Calculated properties

r2SCAN gives Si₂Al₃ [#71] a calculated band gap of 0.00 eV.
HSE06@PBE gives ordered Mg₀.₅Zn₀.₅H₂O₂ [#10] (+2.4% equibiaxial strain in (100), other strain components zero) a calculated minimum direct energy gap of 4.963 eV.